Computed values

GLLB-SC predicts that ordered Ge0.25Si0.75(100) (#31) (hydrogen-terminated film, 7.8 Å thick) has a theoretical smallest direct gap of 1.907 eV.
PET-OMat-S (machine-learned potential) predicts that Ag6LiInS4 (#23) (remark: doubtful: it relaxed to a cell whose proportions differ from the given one's by over 8%) has an E_form of -0.26 eV atom⁻¹.
r²SCAN predicts that barium antimonate(11-20) (#162) (5.4 Å thick film) has an E_vac − E_VBM of 6.46 eV.
GGA-PBE predicts that La6PbSn (#123) has a unit-cell edge length a of 5.072 Å and a unit cell dimension c of 10.16 Å.
PBE+D3(BJ) gives the (110) surface of KHS (P21/m) (9.5 Å film) an electron affinity χ of 1.36 eV.
r²SCAN predicts that the v_Nb^× defect in A15 triniobium aluminide (#223) (supercell size: 32 atoms) has an electronic DOS in a window of about ±0.4 eV centered on the Fermi energy of 1.066 states/eV per atom.
rev-vdW-DF2 gives PbZrSe3 (#8) a volume of 27.2 Å³/atom.
r²SCAN predicts that the N_i^× defect in Zr4CN3 (#47) (32-atom supercell, referenced to the pure elements) has an energy of formation of 2.47 eV.
GGA-PBEsol predicts that HfZr2N3(010) (#71) (9.1 Å thick film) has a mean NN distance of 2.189 Å, a film thickness t from the outermost nuclear positions of 6.903 Å and a shortest nearest-neighbor distance of 2.108 Å.
Experiment gives bulk Si (phase not stated) a smallest direct gap of 3.4 eV (4.2 K, at the Γ point). r²SCAN gives silicon(110) (#12) (hydrogen-terminated film, 6.5 Å thick) a theoretical smallest direct gap of 2.627 eV.
GGA-PBE gives In3PAs2(11-20) (#156) (8.6 Å thick film) an E_vac − E_VBM of 5.01 eV.
GGA-PBEsol predicts that the v_O^× defect (site 8 of 8) in ordered AlTa0.5Nb0.5O4 (#8) (supercell size: 36 atoms) has an average displacement of first-nearest-neighbor atoms away from the defect site of 0.022 Å and a max. displacement of host atoms of 0.068 Å.